Computed values

- ScTi2N2 (space group Immm): DFT-r2SCAN formation enthalpy -1.71 eV atom⁻¹
- NiCu3Al4 (space group P4/mmm): DFT-r2SCAN (remark: without LO-TO splitting) maximum zone-center phonon frequency (no LO-TO splitting) 362 cm^-1
- Ca3Pt4Zn (space group I4/mmm): HSE12s calculated electronic band gap 0.00 eV
- ω-niobium: DFT-PBEsol density of electronic states g(E) within roughly 0.2 eV on either side of the Fermi level 0.922 states/eV per atom, average vF 4.526 10⁵ m/s
- La2AsTe (space group R-3m): DFT (LDA) lowest optical phonon frequency at Γ (imaginary shown as negative) 104.8 cm^-1
- Pt3In4 (space group R-3m): OFR2 density of electronic states g(E) within roughly 0.2 eV on either side of the Fermi level 0.357 states/eV per atom
- NiCoO2 (space group R-3m), +1.2% biaxial strain in the (0001) plane: rigid-ion Morse (force field) (remark: without LO-TO splitting) maximum zone-center phonon frequency (no LO-TO splitting) 807 cm^-1
- VNi (space group Pm-3m): DFT (LDA) (remark: doubtful; without LO-TO splitting) maximum zone-center phonon frequency (no LO-TO splitting) 148 cm^-1
- Ca2MgO3 (space group P-3m1): rSCAN hole conductivity effective mass (directional harmonic mean) 0.932 m0
- strontium carbonate (space group R3m), uniaxial strain ∥ [0001]: -0.75%: PBE0-1/3 calculated electronic band gap 7.91 eV
- Ir2Ni (space group P-3m1): DFT-r2SCAN cell length a 2.680 Å, cell parameter along the c axis 6.356 Å, mass density 18.61 g/cm³, mean nearest-neighbour distance 2.577 Å, min. Ni–1NN distance 2.577 Å, distance from nickel to the furthest atom in its first coordination sphere 2.680 Å
- cotunnite-type calcium hydride (space group Pnma): PET-OMAD-S (machine-learned potential) formation enthalpy -0.62 eV atom⁻¹; vs observed: formation enthalpy = -188.7 kJ/mol (orthorhombic, 298 K)
- Sr4SSe3 (space group Pmmm): DFT-HSE06 calculated electronic band gap 3.14 eV
- TiLi (space group P4/nmm): r²SCAN+D3(BJ)-ATM calculated electronic band gap 0.00 eV
- Sc3PdNi2 (space group P4/mmm): r²SCAN+rVV10 cell volume per atom 16.2 A^3/atom
- Au2AgPd3In2 (space group C222): SevenNet-l3i5 (machine-learned potential) lowest optical phonon frequency at Γ (imaginary shown as negative) 44.10 cm^-1
- CSi3 (space group P-4m2): DFT-r2SCAN cell volume per atom 14.7 A^3/atom
- MgZr3Pt2AuAl2 (space group Amm2): DFT-PBEsol bulk modulus K 146 GPa
- ZnHg2Te3 (space group I212121): DFT-r2SCAN average nearest-neighbor distance around Hg (CN = 4) 2.870 Å
- MgCaO2 (space group Pmmn), keeping the MgCdO2 lattice: SCAN calculated minimum vertical band gap 4.909 eV
- Hf2MnRh (space group P4/mmm), uniaxial strain ∥ [110]: -0.8%: DFT-HSE06 density of electronic states g(E) within roughly 0.2 eV on either side of the Fermi level 0.212 states/eV per atom, average vF 4.676 10⁵ m/s, elastic strain energy 0.844 meV atom⁻¹, uniaxial stress σ (positive in tension) -1.974 GPa
- Cd2HgMnS4 (space group R3m): TM (remark: not the ground state) maximum spin magnetic moment on a single atom 4.322 μB
- Sr3CuAg2As3 (space group R32): PET-OMat-S (machine-learned potential) lowest optical phonon frequency at Γ (imaginary shown as negative) 58.21 cm^-1
- NbMnFeSn (space group F-43m): PET-OMat-S (machine-learned potential) longitudinal wave speed cL in a polycrystal 5.941 km s⁻¹, vt (polycrystal) 3.219 km s⁻¹, Debye temperature from elastic wave velocities 437.9 K